DFT results

[GW (G0W0@PBEsol)] In7GaSe4S4 (P3m1), at 1 GPa: calculated smallest direct gap = 1.298 eV
[r2SCAN+D3(BJ)] C2N2S (No. 64), in the unit cell of C2N2Se: calculated smallest direct gap = 4.183 eV
[DSH] Sn2HfF8 (No. 12), (001)-plane biaxial strain: +1.5%: calculated smallest direct gap = 6.935 eV
[HSE06] MgCd2HgSe4 (P3m1): calculated smallest direct gap = 1.253 eV, arithmetic mean of the Voigt and Reuss shear moduli = 16.29 GPa, Young's modulus (Voigt–Reuss–Hill average) = 44.08 GPa, elastic stiffness constant C11 = 73.43 GPa, elastic stiffness constant C12 = 42.21 GPa, elastic stiffness constant C13 = 34.57 GPa